Simulation summary

crystal & space group & system & functional & remark & result \\
\hline
ferroelectric orthorhombic HfO$_2$ & - & Si$_\text{Hf}$-C$_\text{O}$ associate, charge -1, spin 1/2, on the O site with 4 Hf at a mean 2.18 Å, about C1 symmetry, nucleus: Hf with 6 O at 2.05 to 2.29 Å and 1 C at 2.42 Å, 2.42 Å from the atom with the most spin & DD-PBE0 on HSE06 geometries & this charge is never the stable one; the electron may be partly the host's own; the isotropic part lacks core polarization & isotropic component of the ¹⁷⁷Hf hyperfine tensor -12.9 MHz; axial part (A∥ − A$_{iso}$)/2 of the ¹⁷⁷Hf hyperfine tensor 0.94 MHz \\
NbSi$_2$ & No. 180 & H$_\text{i}$ defect, most stable site, H next to 2 Si and 2 Nb & r2SCAN & - & H vibrational energy ħω (lowest of three modes, frozen host lattice) 86 meV; H vibrational energy ħω (middle of three modes, frozen host lattice) 137 meV; highest H vibrational frequency ħω in the rigid-lattice approximation 175 meV \\
OH-terminated α-cristobalite SiO$_2$(101) with 4.9 OH nm⁻² as single silanols & - & reaction Ge-O-H* + SiMe3(NMe2) → Ge-O-SiMe3* + HNMe2 (next cycle's ligand exchange; following O-H* + GeCl4 → O-GeCl3* + HCl and then O-GeCl3* + H2O → O-GeCl2(OH)* + HCl and then O-GeCl2(OH)* + H2O → O-GeCl(OH)2* + HCl and then O-GeCl(OH)2* + H2O → O-Ge(OH)3* + HCl; the grafted Ge is bonded to one O of the surface), 1.63 nm² cell & HSE06-D3(BJ)//r2SCAN+rVV10 & - & computed energy gap of the unreacted thin slab including surface states 7.57 eV; slab HOMO energy vs. vacuum before reaction -9.00 eV; lowest unoccupied eigenvalue of the slab prior to the step (E$_{vac}$ = 0) -1.44 eV; computed energy gap of the thin slab including surface states at the reaction's saddle point 5.78 eV; computed thin-slab band gap including surface states after the reaction and removal of any gaseous product 6.47 eV; highest occupied level of the slab relative to the vacuum level after the reaction and removal of any gaseous product -8.02 eV \\
gaseous SiF2(NMe2) & - & name: (dimethylamido)difluorosilicon & binary-encounter-Bethe (BEB) theory on G0W0 levels//ωB97X-D3(BJ) & not checked against measurements & electron-impact TICS at 10 eV 0.150 Å²; electron-impact TICS at 12 eV 0.537 Å²; electron-impact TICS at 15 eV 1.26 Å²; electron-impact TICS at 20 eV 3.65 Å²; electron-impact TICS at 30 eV 7.78 Å²; electron-impact TICS at 50 eV 11.6 Å² \\
single scandium atom in place of N in the top plane of the TiN (100) surface & - & Sc relaxes off the site & RPBE on rescaled rev-vdW-DF2 geometries & the same calculation in rev-vdW-DF2 missed its lab check on pure metals; magnetic, but relaxed without spin; metastable, as the impurity lies lower away from the site & E$_f$(Sc_N) with μ_Sc from bulk Sc and μ_N = E(NH$_3$, g) − 3/2 E(H$_2$) 3.57 eV; segregation energy ΔE$_{seg}$ referenced to a like site 4.3 Å beneath the surface (negative values favour this site) -5.72 eV \\
Ir(CH$_2$CHCH$_2$)(CO)$_3$* + O* -> Ir(CH$_2$CHCH)(CO)$_3$* + OH* on Ir (100) & - & - & harmonic transition-state theory on optB88-vdW//rev-vdW-DF2 & the same calculation in rev-vdW-DF2 missed its lab check on barriers & log10 k$_{fwd}$ (s⁻¹ per site, unit coverages) at 200 °C 0.9; log10 k$_{fwd}$ (s⁻¹ per site, unit coverages) at 300 °C 3.1; log10 k$_{fwd}$ (s⁻¹ per site, unit coverages) at 400 °C 4.6; log10 of the reverse rate constant in s⁻¹ at 300 °C, per site at unit coverages -1.1 \\
amorphous InZnO_x (In/Zn = 1/2) & - & Zn atom (bonded to 4 O at 1.90 to 2.12 Å), defect-free, quenched sample 7 & r2SCAN with semicore states & such values missed their lab check; a learned potential made the glass & zinc-67 quadrupolar coupling C_Q 26.3 MHz \\
amorphous InGaZnO_x (In/Ga/Zn molar ratio 2/3/1) & - & O atom (bonded to 2 In, 1 Ga and 1 Zn; 2.69 Å from the defect) at an O vacancy holding one H (charge +1; as H on metal; the missing O was bonded to 3 In and 1 Ga; nearest metals In at 2.3 Å, In at 2.4 Å, Ga at 2.4 Å, In at 2.5 Å and Ga at 2.8 Å) & HSE06 on r2SCAN geometries & such values missed their lab check; a learned potential made the glass & NQCC C_Q for ¹⁷O 3.68 MHz \\
InP (F-43m) with Hg on 3.12% of the In sites (6.1×10²⁰ cm⁻³) & - & periodic array of neutral dopants, at the undoped r2SCAN+rVV10 lattice, no spin-orbit coupling & r2SCAN & not checked against measurements & hole–dopant scattering potential (rms matrix element × cell volume) for states 0.53 Å⁻¹ apart and 0.23 eV from the band edge 80 eV Å³ \\
Ru(hfac)2(CO)$_2$/SiH$_4$ thermal ALD of Ru on Ru(0001) & - & doses: 10 Pa for 2 s then 100 Pa for 10 s, with 5 s purges, hfac: hexafluoroacetylacetonate & a mean-field microkinetic model on rev-vdW-DF2 (worse than guessing on published processes) & this model missed its lab check; the model has no sink for the precursor's carbon, so any that stays limits growth; no growth of Ru, with solid Ru2Si3 favoured; that may be false, as this functional puts deposition too far uphill & net Ru growth per cycle at 100 °C 0.00 atoms/nm²; net Ru growth per cycle at 200 °C 0.00 atoms/nm²; net Ru growth per cycle at 300 °C 0.00 atoms/nm²; net Ru growth per cycle at 400 °C 0.00 atoms/nm² \\
aniline adsorbed on bare Ge(111), with adatoms and rest atoms (2×2) & - & coverage 0.60 per nm², intact & HSE06-D3//r2SCAN+rVV10 & the same calculation in r2SCAN+rVV10 missed its lab check; a bond of the surface opens & E$_{ad}$ (negative values indicate attraction to the surface) -1.09 eV \\
VN & No. 187 & Li dissolved, rich limits set by the pure elements or spontaneous vacancies, ignoring other compounds & optB86b-vdW on r2SCAN geometries & not checked against measurements; this route is in doubt & V-rich equilibrium activation enthalpy of interstitial diffusion, with its most stable site as the zero of energy 3.87 eV; N-rich equilibrium activation enthalpy of interstitial diffusion, with its most stable site as the zero of energy 6.61 eV \\
interstitial Si near the interface of HfO2/SiO2 on Si(001) & - & 2.5 Å into the amorphous HfO2 from interface 2, the first interface of SiO2 with HfO2, bonded to 1 Hf + 3 O at charge +2, bonded to 1 Hf + 3 O at charge 0 & HISS & one site in one model; one charge is only metastable; the glass itself may hold the carrier; includes a wider rearrangement of the stack; not converged with the cell's size; the same calculation in HSE06 missed its lab check & defect level (+2/+1) above E$_V$ of silicon 1.81 eV \\
ZnTe (F-43m) with Al on 1.56% of the Zn sites (2.8×10²⁰ cm⁻³) & - & periodic array of neutral dopants, at the undoped r2SCAN+rVV10 lattice, no spin-orbit coupling & LAK on r2SCAN geometries & not checked against measurements & band velocity at E$_F$ normalised to the undoped value after correction for band folding by the dopant array 1; spectral weight retained by the unfolded band at E$_F$ 97 %; site-projected band weight on Al (Fermi surface) 3.5 %; contribution of the replaced host atom to the band at the Fermi surface before doping 0.8 % \\
acid-assisted (H$_3$O⁺) Si–N bond breaking by H2O at Si(NH$_2$)$_2$-NH in the Si3N4 model ring Si(NH$_2$)$_2$NH(SiH$_2$NH)$_3$ in aqueous medium & - & 3 further explicit waters, etchant at 1 mol/L, a second alternative to the lowest path found, associative path & PBE0-D3(BJ)/SMD//B3LYP-D4 & this method missed its lab check; ωB97M-V's Si-N barriers are far below those from measured etch rates & Gibbs free energy of activation ΔG‡ at 25 °C for the greatest climb from the reactants or any previously reached minimum 61.7 kJ mol⁻¹ \\
wurtzite GaN & - & H$_\text{i}$-F$_\text{N}$ associate, net spin 0 μB at charge +3 and 1 μB at charge +2 & r2SCAN & one charge is never the lowest (negative U); the pair isn't bound at some charges; one vibration describes it poorly; from an extrapolated curve; such values missed their lab check & S$_{HR}$ in charge state +2, from the geometry of charge state +3 31 \\
clean Si-Co-Si trilayer-terminated CoSi$_2$(111) & - & O atom (bonded to C; one of 7 alike) of intact adsorbed Co2(CO)8, coverage 0.91 per nm² & r2SCAN on r2SCAN+rVV10 geometries & at best metastable, as a reacted form is lower; a charge-transfer final state, so the main line may lie higher & Bader charge on core-ionised O, counting the hole's positive charge -0.72 e; Bader electrons gained by the adsorbate upon core-hole creation (overestimates the charge transfer) 0.87 \\
uncoated RuO$_2$(110) substrate & - & ordered monolayer of the phosphonic acid C6H7O3P (R-PO(OH)2 → RPO3H* + H*, R = phenyl, H* on a surface anion) & optB88-vdW on rev-vdW-DF2 geometries & this kind of calculation missed its lab check; r2SCAN+rVV10's magnetism here may be an artefact; at one density or more, not every molecule is bonded to the surface; at one density or more, protons moved, so the layer isn't quite the equation's product; at one density or more, without spin, though the layer may be magnetic & energetically most favorable coverage on a per-molecule basis (out of 2.55, 3.4 and 5.1) 2.55 molecules/nm² \\
otherwise H-covered Si(110) & - & band of the bend of SiH bonded to three Si (4 modes per cell) beside the reacting site before the step AsH3(g) → AsH2* + H* (at two bonded surface atoms (bare Ge and bare Ge)), 1.3 nm² cell & rev-vdW-DF2 & not checked against measurements & integrated IR absorption intensity per cell, polarised along the surface normal 1.6 km/mol \\
zinc-blende SiGe & F-43m & Hg on Si's site, an ordered alloy, charge -1, spin 1/2, about Cs symmetry, nucleus: Ge with 3 Si at 2.37 to 2.38 Å and 1 Hg at 2.63 Å, with the most spin & r2SCAN on HSE06 geometries & sensitive to the k-mesh & spin-up minus spin-down electron count in the atom's Voronoi cell 0.263 electrons \\
β-Si$_3$N$_4$ & - & C$_\text{Si}$-Al$_\text{Si}$ associate, in its lowest form at each charge & r2SCAN & its two charges lie on unlike sites or axes; not checked against measurements & acceptor level (0/-) above E$_v$ 0.88 eV; pressure coefficient of ε(0/-1) − E$_V$ -37 meV/GPa; pressure coefficient of the (0/-1) transition level relative to the conduction band, as depth below the CBM 51 meV/GPa \\
Hf$_{0.5}$Zr$_{0.5}$O$_2$ (polar orthorhombic Pca2₁) doped with Ca on 6.25% of the cation sublattice and charge-balanced by vacancies on 3.12% of O sites & - & (111) film at 0% biaxial strain, one quasi-random Hf15Zr15Ca2O62 cell, uniform polarization reversal with oxygen crossing the cation planes, through Pbcm & r2SCAN & not checked against measurements & switching barrier E$_b$ 152.9 meV per formula unit; E$_{reversed}$ − E$_{initial}$ (dopants fixed in place) 1.3 meV per formula unit; P$_s$ = ΔP/2 along the c axis 65.0 μC/cm2 \\
Nb$_2$N & No. 162 & Ga$_\text{i}$ diffusion & r2SCAN & - & QTAIM (Bader) net atomic charge of Ga at the saddle point -0.64 e; local magnetic moment on Ga in the transition state 0 μB; defect relaxation volume in the saddle-point configuration 15.7 Å^3; closest Ga-Nb contact in the saddle-point configuration 2.25 Å; closest Ga-N contact in the saddle-point configuration 2.75 Å \\
gallium dangling bond back-bonded to three N atoms with an H atom added, near the interface of Al$_2$SiO$_5$ on GaN(0001) & - & 0.8 Å into the GaN from interface 1, the Ga face, (0001), of GaN against Al2SiO5 & r2SCAN & one site in one model; a lower structure may be missing; not checked against measurements & energy gain on capture of a neutral H atom from vacuum (Fermi level at the centre of the GaN gap, positive if exothermic) 2.11 eV; energy released on binding a free H atom with the Fermi level at the bottom of the GaN conduction band 3.16 eV \\